{"formula": "orthorhombic Ir3RuY2Si4", "sg": "#21", "xc": "r²SCAN", "mean density of states in a window of roughly ±0.4 eV centred on EF [states/eV per atom]": 0.459}
{"formula": "TiVSi4", "sg": "C2/m", "xc": "HSE06", "mean density of states in a window of roughly ±0.4 eV centred on EF [states/eV per atom]": 0.307}
{"formula": "rhombohedral Ga9Sr5", "sg": "#166", "xc": "r²SCAN", "mean density of states in a window of roughly ±0.4 eV centred on EF [states/eV per atom]": 0.360}
{"formula": "trigonal ordered Ga0.75Al0.25P0.5Sb0.5", "sg": "#156", "xc": "r²SCAN", "mean density of states in a window of roughly ±0.4 eV centred on EF [states/eV per atom]": 0.043}
{"formula": "tetragonal Au4Pd2Ba", "sg": "#139", "case": "Va_{Au} (q = 0) center, 28-atom supercell", "xc": "r²SCAN", "mean density of states in a window of roughly ±0.4 eV centred on EF [states/eV per atom]": 0.384}
{"formula": "rhombohedral MoTaS4", "sg": "#160", "xc": "r²SCAN", "mean density of states in a window of roughly ±0.4 eV centred on EF [states/eV per atom]": 0.333}
{"formula": "hexagonal Cr3Ta4", "sg": "#191", "case": "Va_{Ta} (q = 0) center (15-fold site), 28-atom supercell", "xc": "WC", "mean density of states in a window of roughly ±0.4 eV centred on EF [states/eV per atom]": 0.994}
{"formula": "Sc3S4", "sg": "P-1", "case": "P substituting for S (4-fold site), 1 in 16", "xc": "rVV10", "mean density of states in a window of roughly ±0.4 eV centred on EF [states/eV per atom]": 0.284}
{"formula": "tetragonal AlYLa6", "sg": "#123", "case": "Va_{La} (q = 0) center (next to 8 La and 4 Y), 32-atom supercell", "xc": "GGA-PBEsol", "mean density of states in a window of roughly ±0.4 eV centred on EF [states/eV per atom]": 1.344}
{"formula": "FeSi2", "sg": "P4/mmm", "case": "Ru substituting for Fe, 1 in 8", "xc": "TM", "mean density of states in a window of roughly ±0.4 eV centred on EF [states/eV per atom]": 0.386}
{"formula": "Ga4Fe4N", "sg": "I4/mmm", "xc": "r²SCAN", "mean density of states in a window of roughly ±0.4 eV centred on EF [states/eV per atom]": 0.695, "near-EF spin polarization [%]": -42.98, "max. atomic spin moment ms [Bohr magnetons]": 2.241}
{"formula": "γ-pentaniobium trisilicide", "case": "W_{Si} center, 1 out of 12", "xc": "r²SCAN+SOC", "mean density of states in a window of roughly ±0.4 eV centred on EF [states/eV per atom]": 0.610}
{"formula": "rhombohedral CuSbF6 (copper(I) hexafluoroantimonate)", "sg": "#148", "case": "F_{i} (q = 0) center, 32-atom supercell", "xc": "EV93", "mean density of states in a window of roughly ±0.4 eV centred on EF [states/eV per atom]": 0.333, "near-EF spin polarization [%]": -61.29, "net μ_spin per cell [Bohr magnetons]": 1.004, "max. atomic spin moment ms [Bohr magnetons]": 0.294}
{"formula": "orthorhombic Nb24Te7Br", "sg": "#65", "case": "distant dopant pair", "xc": "MS-PBEl", "mean density of states in a window of roughly ±0.4 eV centred on EF [states/eV per atom]": 0.550}
{"formula": "rhombohedral Al4Pt3Rh", "sg": "#146", "case": "Ir_{Pt} center, 1 out of 12", "xc": "HSE06", "mean density of states in a window of roughly ±0.4 eV centred on EF [states/eV per atom]": 0.370}
{"formula": "rhombohedral Nb3HfCa4N8", "sg": "#166", "xc": "HSE06", "mean density of states in a window of roughly ±0.4 eV centred on EF [states/eV per atom]": 0.232, "shear modulus (VRH average) [GPa]": 152.1, "Young's modulus (Voigt–Reuss–Hill average) [GPa]": 365.1, "stiffness matrix element C11 [GPa]": 423.9, "stiffness matrix element C12 [GPa]": 97.10, "stiffness matrix element C13 [GPa]": 95.55}
{"formula": "Th3P4-type Gd3S4", "case": "Er_{Gd} center, 16.7% Er doping", "xc": "GGA-PBEsol", "mean density of states in a window of roughly ±0.4 eV centred on EF [states/eV per atom]": 2.135, "near-EF spin polarization [%]": -92.15, "net μ_spin per cell [Bohr magnetons]": 36.15, "max. atomic spin moment ms [Bohr magnetons]": 6.744}
{"formula": "rhombohedral Ti4HfC2N3", "sg": "#160", "xc": "HSE06", "mean density of states in a window of roughly ±0.4 eV centred on EF [states/eV per atom]": 0.268}
{"formula": "hexagonal InCu2Mg", "sg": "#194", "case": "Va_{Cu} (q = 0) center, 32-atom supercell", "xc": "GGA-PBEsol", "mean density of states in a window of roughly ±0.4 eV centred on EF [states/eV per atom]": 0.316}
{"formula": "tetragonal Ir4MgSr2Sb3", "sg": "#115", "case": "Pb_{Sb} center (5-fold site), 1 out of 12", "xc": "r²SCAN", "mean density of states in a window of roughly ±0.4 eV centred on EF [states/eV per atom]": 0.472}
{"formula": "tetragonal Cr2WTiN2", "sg": "#99", "xc": "optB88-vdW", "mean density of states in a window of roughly ±0.4 eV centred on EF [states/eV per atom]": 0.430}
{"formula": "orthorhombic Sn4Ge3Si5", "sg": "#25", "xc": "HSE06", "mean density of states in a window of roughly ±0.4 eV centred on EF [states/eV per atom]": 0.039}
{"formula": "hexagonal PdCa6Sb2", "sg": "#189", "case": "Sn_{Sb} center, 25% Sn doping", "xc": "rMS-RPBEl", "mean density of states in a window of roughly ±0.4 eV centred on EF [states/eV per atom]": 0.626}
{"formula": "ThCr2Si2-type Rh2SrAs2", "xc": "r²SCAN", "mean density of states in a window of roughly ±0.4 eV centred on EF [states/eV per atom]": 0.671}
{"formula": "AuInSb", "sg": "P3m1", "xc": "HSE06", "mean density of states in a window of roughly ±0.4 eV centred on EF [states/eV per atom]": 0.447}
{"formula": "monoclinic ordered VSnS0.5Se3.5", "sg": "#8", "xc": "r²SCAN+D3(BJ)", "mean density of states in a window of roughly ±0.4 eV centred on EF [states/eV per atom]": 0.465, "near-EF spin polarization [%]": 56.65, "max. atomic spin moment ms [Bohr magnetons]": 1.418}
{"formula": "tetragonal In2CoSc3", "sg": "#123", "case": "Va_{In} (q = 0) center, 24-atom supercell", "xc": "GGA-PBEsol", "mean density of states in a window of roughly ±0.4 eV centred on EF [states/eV per atom]": 0.719, "near-EF spin polarization [%]": -5.73, "net μ_spin per cell [Bohr magnetons]": 0.755, "max. atomic spin moment ms [Bohr magnetons]": 0.785}
{"formula": "monoclinic ordered In2Te0.5S0.5", "sg": "#12", "xc": "PBEsol+D3(BJ)", "mean density of states in a window of roughly ±0.4 eV centred on EF [states/eV per atom]": 0.336}
{"formula": "CrTi3C2N2", "sg": "P4mm", "case": "B substituting for C (next to 1 Cr and 5 Ti), 1 in 8", "xc": "HSE06", "remark": "doubtful: the cell isn't fully relaxed", "mean density of states in a window of roughly ±0.4 eV centred on EF [states/eV per atom]": 0.141, "net μ_spin per cell [Bohr magnetons]": 0.012, "max. atomic spin moment ms [Bohr magnetons]": 2.474}
{"formula": "MgZnScAs2", "sg": "P3m1", "xc": "HISS", "mean density of states in a window of roughly ±0.4 eV centred on EF [states/eV per atom]": 0.348}
{"formula": "orthorhombic Ir5V3", "sg": "#38", "xc": "GGA-PBEsol", "mean density of states in a window of roughly ±0.4 eV centred on EF [states/eV per atom]": 0.845}
{"formula": "tetragonal TiAl3 (titanium trialuminide)", "sg": "#139", "xc": "v2-sregTM", "mean density of states in a window of roughly ±0.4 eV centred on EF [states/eV per atom]": 0.378}